## amorphous InGaZnO4 generated with a cooling rate of 3 K/ps, O atom (neighbours In at 2.09 Å (which has 4 O), In at 2.16 Å (6 O), In at 2.17 Å (6 O), In at 2.39 Å (6 O)), undefected host, quenched structure no. 3
r2SCAN ΔSCF results
remark: not checked against measurements; a learned potential made the glass
core-level O 1s binding-energy shift (relative to its element's mean in the defect-free film): -0.43 eV